{"formula": "Si dangling bond back-bonded to two N and one O near the Si4O5N2/Si(001) interface", "case": "1.9 Å into the amorphous Si4O5N2 from interface 1, total charge 0, reaction: Si-H + H2S → Si-SH + H2", "xc": "RPBE", "remark": "one path at one site in one model; an end point may not be fully relaxed; not checked against measurements", "initial-state energy relative to the isolated neutral passivated site and gas-phase H2S [eV]": 0.60, "energy of the transition state with respect to a lone neutral passivated site and a free H2S molecule [eV]": 2.76}
{"formula": "Si dangling-bond defect backed by Ge, O and Si, one each, near the interface of HfO2/SiO2 on Si0.75Ge0.25(001) strained to Si", "case": "0.6 Å into the Si0.75Ge0.25 from interface 1, the upper (001) face of Si0.75Ge0.25 against SiO2, total charge 0, reaction: Si-H + H2S → Si-SH + H2", "xc": "HISS", "remark": "one path at one site in one model; the molecule starts bonded to another atom; an end point may not be fully relaxed; the reactants have a lower arrangement; not checked against measurements", "initial-state energy relative to the isolated neutral passivated site and gas-phase H2S [eV]": -0.84}